First-principles data

SevenNet-l3i5 (machine-learned potential) run on trigonal BaGa2Si2O8 [P-3, No. 147] finished: lowest ω_opt(Γ) (< 0 if imaginary) = 75.04 cm^-1
r2SCAN+rVV10 run on cadmium iodide CdI2, nanosheet finished: calculated bandgap energy = 3.16 eV
rVV10 run on tetragonal CuGeSe2 [P4mm, No. 99] finished: D(E) averaged from about 0.2 eV below to about 0.2 eV above EF = 0.341 states/eV per atom, mean Fermi velocity ⟨vF⟩ = 6.283 10⁵ m/s
r2SCAN run on tetragonal potassium zinc oxide K2Zn6O7 [P42/mnm, No. 136] finished: average electron effective mass = 0.27 m_0
PET-OMat-S (machine-learned potential) run on rhombohedral tin telluride SnTe [R-3m, No. 166], lattice parameters set to GeTe values (remark: without LO-TO splitting) finished: ω_max(Γ) = 84 cm^-1 [measured: unstrained SnTe (rock salt, Fm-3m): zone-centre TO phonon 3.2 meV (4 K)]
PW91 run on cubic intermetallic NiPd [Pm-3m, No. 221] finished: net spin moment = 0.52 μB/atom
HSE06@PBE run on alpha-BaSnP2O8 finished: calculated bandgap energy = 5.87 eV [measured: optical gap 3.65 eV (UV absorption edge, UV-Vis absorption)]
HSE06 run on B2 LiCl finished: calculated bandgap energy = 5.62 eV [measured: LiCl (rock salt, Fm-3m): band gap 9.4 eV (mostly low-temperature values)]
PBE+D3(BJ) run on cubic Sn [Fd-3m, No. 227], at 8 GPa finished: Voigt–Reuss–Hill shear modulus = 21.90 GPa, E_Hill = 59.94 GPa, elastic modulus C11 = 95.06 GPa, elastic modulus C12 = 66.36 GPa, elastic modulus C44 = 29.08 GPa [measured: Sn (I41/amd) at ambient pressure: shear modulus 19 GPa (single crystal), Young's modulus 49.9 GPa (cast); Sn (diamond, Fd-3m) at ambient pressure: C12 29 GPa; Sn (gray tin (α), Fd-3m) at ambient pressure: C44 36 GPa (single crystal); Sn (α (diamond cubic), Fd-3m) at ambient pressure: C11 69.1 GPa]
PBE+D3(BJ) run on W4Se5Te3 [Cm], +0.8% biaxial strain in the (100) plane finished: average volume per atom = 21.8 Å³/atom
r2SCAN+rVV10 run on trigonal vanadium tantalum niobium nitride VTa2NbN4 [P3m1, No. 156] finished: D(E) averaged from about 0.2 eV below to about 0.2 eV above EF = 0.311 states/eV per atom
PBEsol run on rhombohedral magnesium zinc selenide MgZnSe2 [R3m, No. 160] finished: average volume per atom = 24.3 Å³/atom
LDA run on GaB5N4P2 [Amm2] finished: average electron effective mass = 0.24 m_0
r2SCAN run on orthorhombic zirconium oxide ZrO2 [Pbcn, No. 60] finished: lowest ω_opt(Γ) (< 0 if imaginary) = 124.1 cm^-1
PET-OMat-S (machine-learned potential) run on tetragonal magnesium cadmium iron oxide Mg6CdFeO8 [P4/mmm, No. 123], (001)-plane biaxial strain: -0.5% finished: strain energy Es = 0.405 meV per atom, avg. in-plane stress (+ = tension) = -1.253 GPa
MACE-MPA-0 (machine-learned potential) run on orthorhombic calcium silver oxide CaAgO2 [Cmme, No. 67] finished: average volume per atom = 13.8 Å³/atom
rVV10 run on HfO2 [P42/nmc], +1.5% biaxial strain in the (001) plane, other dimensions held finished: strain energy Es = 8.739 meV per atom, avg. in-plane stress (+ = tension) = 8.270 GPa
HSE06@PBE run on orthorhombic LiH2OCl [Cmcm, No. 63] finished: calculated bandgap energy = 7.08 eV
MACE-MPA-0 (machine-learned potential) run on rhombohedral Hg5S3Se2 [R3m, No. 160] finished: heat of formation = -0.16 eV atom⁻¹
PBE run on Li4Sr [P63/mmc], +1.2% uniaxial strain along [0001] finished: average lateral strain = -0.380 %
PBEsol run on monoclinic mercury manganese sulfide HgMnS2 [Cm, No. 8] finished: density = 5.894 g/cm³, average nearest-neighbour interatomic distance = 2.386 Å, a-axis length = 6.803 Å, unit cell dimension b = 4.016 Å, c-axis lattice parameter = 6.594 Å, cell angle beta (conventional cell) = 90.95 degrees
PBE run on hexagonal lanthanum nickel phosphide LaNiP [P63/mmc, No. 194] finished: highest spin magnetic moment among all atomic sites = 0.000 μ_B
PBEsol run on MnHg3 [P4/mmm] finished: density = 13.90 g/cm³, average nearest-neighbour interatomic distance = 2.990 Å, a-axis length = 4.402 Å, c-axis lattice parameter = 4.049 Å, average nearest-neighbor distance at the 12-coordinate Hg site = 3.031 Å
PBEsol run on hexagonal W3TiS4Se4 [P-6m2, No. 187] finished: D(E) averaged from about 0.4 eV below to about 0.4 eV above EF = 0.226 states/eV per atom